DFT results

With revTPSS, we obtain for AuCuGe2Sr (I-4m2, no. 119) a formation energy of -0.45 eV per atom.
Calculations on BaPdTe (F-43m, no. 216) with LDA yield a CBM effective mass of 0.06 m₀.
Calculations on Br5Fr4IK2 (Cm, no. 8) with r²SCAN yield a formation energy of -2.00 eV per atom.
Calculations on AsSeCl (P3m1) (at 1 GPa) with SG4 yield a computed band gap of 1.05 eV.